{"formula": "ZrFeP", "sg": "Pnma", "case": "(112) surface", "xc": "r2SCAN+rVV10", "surface energy γ [J m⁻²]": 2.06}